DFT-r2SCAN run on (001) Cu2Tb3Ge4 surface (C2/m) finished: r2SCAN E_ads(H2O, molecular) = -0.98 eV
DFT-r2SCAN run on CuGe2As3 (Cc), (101) surface finished: r2SCAN E_ads(H2O, molecular) = -0.67 eV
DFT-r2SCAN run on (110) InNbHf2 surface (Cmcm) finished: r2SCAN E_ads(H2O, molecular) = -1.02 eV
DFT-r2SCAN run on Ag5Ga2 (C2/c), (201) surface finished: r2SCAN E_ads(H2O, molecular) = -0.25 eV
DFT-r2SCAN run on (210) IrTiSi surface (Pnma) finished: r2SCAN E_ads(H2O, molecular) = -1.03 eV
DFT-r2SCAN run on (001) Bi3Sr7O2 surface (I4/mmm) finished: r2SCAN E_ads(H2O, molecular) = -0.84 eV
DFT-r2SCAN run on (130) CoTa4C2 surface (Cmcm) finished: r2SCAN E_ads(H2O, molecular) = -0.93 eV
DFT-r2SCAN run on (130) NiTi3N surface (Cmcm) finished: r2SCAN E_ads(H2O, molecular) = -0.93 eV
DFT-r2SCAN run on WC-type CrC (P-6m2), (11-21) surface finished: r2SCAN E_ads(H2O, molecular) = -0.89 eV
DFT-r2SCAN run on (001) IrHfCa surface (P4/nmm) finished: r2SCAN E_ads(H2O, molecular) = -0.83 eV
DFT-r2SCAN run on (10-14) Ga2Co3Zr surface (P-3m1) finished: r2SCAN E_ads(H2O, molecular) = -0.96 eV
DFT-r2SCAN run on (0001) TiZrHf6 surface (P-6m2) finished: r2SCAN E_ads(H2O, molecular) = -0.87 eV
DFT-r2SCAN run on (0001) Sn4P3 surface (R-3m) finished: r2SCAN E_ads(H2O, molecular) = -0.11 eV
DFT-r2SCAN run on (010) CoMgSi2 surface (Cmcm) finished: r2SCAN E_ads(H2O, molecular) = -1.03 eV
DFT-r2SCAN run on (10-10) Zn15Mn surface (P-6m2) finished: r2SCAN E_ads(H2O, molecular) = -0.18 eV
DFT-r2SCAN run on NbIrSi (Pnma), (210) surface finished: r2SCAN E_ads(H2O, molecular) = -1.09 eV
DFT-r2SCAN run on NiRuCuSi (F-43m), (110) surface finished: r2SCAN E_ads(H2O, molecular) = -0.50 eV
DFT-r2SCAN run on Ta2CoSi2 (C2/m), (31-1) surface finished: r2SCAN E_ads(H2O, molecular) = -0.96 eV
DFT-r2SCAN run on (110) Mo3W2Ta4 surface (I4/mmm) finished: r2SCAN E_ads(H2O, molecular) = -0.72 eV
DFT-r2SCAN run on (301) Ni5Co4 surface (I4/mmm) finished: r2SCAN E_ads(H2O, molecular) = -0.48 eV
DFT-r2SCAN run on (001) Pd16B3 surface (C2/c) finished: r2SCAN E_ads(H2O, molecular) = -0.55 eV
DFT-r2SCAN run on LaNi2Si2 (I4/mmm), (103) surface finished: r2SCAN E_ads(H2O, molecular) = -0.72 eV
DFT-r2SCAN run on (110) Co3Fe13 surface (P4/mmm) finished: r2SCAN E_ads(H2O, molecular) = -0.51 eV
DFT-r2SCAN run on Ni7Pt4 (P-1), (01-3) surface finished: r2SCAN E_ads(H2O, molecular) = -0.63 eV
DFT-r2SCAN run on (001) orthorhombic PdTi martensite surface finished: r2SCAN E_ads(H2O, molecular) = -0.65 eV
DFT-r2SCAN run on Nb7Fe6 (R-3m), (0001) surface finished: r2SCAN E_ads(H2O, molecular) = -0.84 eV
DFT-r2SCAN run on (201) Sc4AsTe3 surface (Cmmm) finished: r2SCAN E_ads(H2O, molecular) = -0.85 eV
DFT-r2SCAN run on HfZrZn2 (Fm-3m), (110) surface finished: r2SCAN E_ads(H2O, molecular) = -1.07 eV
DFT-r2SCAN run on (0001) Ir3Fe2 surface (R-3m) finished: r2SCAN E_ads(H2O, molecular) = -0.27 eV
DFT-r2SCAN run on BaPdGa2Ge (I4mm), (112) surface finished: r2SCAN E_ads(H2O, molecular) = -0.84 eV
DFT-r2SCAN run on (11-1) Sn2Cd2Sb3As surface (C2) finished: r2SCAN E_ads(H2O, molecular) = -0.58 eV
DFT-r2SCAN run on Cu3Se2 (P-421m), (001) surface finished: r2SCAN E_ads(H2O, molecular) = -0.68 eV